Compound, Symmetry, Case, Theory, Remark, ²⁷Al isotropic hyperfine coupling constant [MHz], ²⁷Al anisotropic hyperfine constant b (A∥ = a + 2b) [MHz]
wurtzite AlN, P63mc, "Li on Al's site next to Ti on Al's site, charge +1, spin 1, about C1 symmetry, nucleus: Al with 4 N at 1.87 to 1.90 Å, 3.18 Å from the atom with the most spin", DFT-HSE06, the ground state is unsure; the isotropic part lacks core polarization, -13.5, 0.54
theta-Al2O3, -, "Hf substituting for Al adjacent to the H interstitial (Hf_{Al}–H_{i}), charge -1, spin 1/2, on the Al site with 6 O at a mean 1.93 Å, about Cs symmetry, nucleus: Al with 6 O at 1.86 to 2.06 Å, 3.13 Å from the atom with the most spin, mean of 2 alike", DFT-HSE06, the isotropic part lacks core polarization, 19.5, 0.98